Calculated properties

MgI2, sheet by GGA-PBEsol -> computed band gap E_g 3.63 eV
rhombohedral indium gallium arsenide (In4Ga3As7) in R3m, no. 160 by SevenNet-l3i5+D3(BJ) (machine-learned potential) -> atomic volume 26.1 Å3/atom
LiBiI4 in Imma, +0.5% biaxial strain in the (001) plane by r2SCAN meta-GGA -> longest Bi bond length in the first coordination shell 3.125 Å, relative change in the (001) interplanar spacing -0.484 %
Cd3Ga2SnO8 in Cm by MACE-MPA-0 (machine-learned potential) (remark: without LO-TO splitting) -> ω_max(Γ) 599 cm-1